BaW<sub>3</sub>P<sub>3</sub> (barium tungsten phosphide) [P6<sub>3</sub>/m, no. 176] was studied in r²SCAN, where its energy above the convex hull of competing phases equals 124 meV per atom and its DOS at E<sub>F</sub> equals 0.65 per eV per atom.
Ti<sub>4</sub>AlSiC<sub>2</sub> [P-6m2, no. 187] was studied in r²SCAN, where its energy above the convex hull of competing phases equals 34 meV per atom and its DOS at E<sub>F</sub> equals 0.37 per eV per atom.
Within r2SCAN+rVV10, rubidium pentasulfide [C2, no. 5] is found to have an energy above the convex hull of competing phases of 27 meV per atom and a cohesive energy of 3.15 eV/atom.
Within vdW-DF3-opt2, AgIBr [P-1, no. 2] is found to have an energy above the convex hull of competing phases of 35 meV per atom and a DOS at E<sub>F</sub> of 0.59 per eV per atom.
RbAsH2 [Pc] was studied in r²SCAN, where its energy above the convex hull of competing phases equals 6 meV per atom.
Within r2SCAN+D4, AgHgGaSe<sub>3</sub> (silver mercury gallium selenide) [C222<sub>1</sub>, no. 20] is found to have an energy above the convex hull of competing phases of 4 meV per atom.
Pb3SnS3I2 [P3m1] was studied in r2SCAN+rVV10, where its energy above the convex hull of competing phases equals 44 meV per atom.
La<sub>2</sub>AcTl intermetallic [P4/mmm, no. 123] was studied in r2SCAN+rVV10, where its energy above the convex hull of competing phases equals 46 meV per atom and its DOS at E<sub>F</sub> equals 1.05 per eV per atom.
K<sub>4</sub>Ca<sub>3</sub>(CO<sub>3</sub>)<sub>5</sub> [P-62m, no. 189] was studied in r²SCAN, where its energy above the convex hull of competing phases equals 31 meV per atom.
dolomite-type BaSn(BO<sub>3</sub>)<sub>2</sub> was studied in r²SCAN, where its energy above the convex hull of competing phases equals -22 meV per atom.
SrGa7 [P4/mmm] was studied in r²SCAN, where its energy above the convex hull of competing phases equals 11 meV per atom and its DOS at E<sub>F</sub> equals 0.24 per eV per atom.
Within r2SCAN+rVV10, RbInBr2 [P4/nmm] is found to have an energy above the convex hull of competing phases of 39 meV per atom.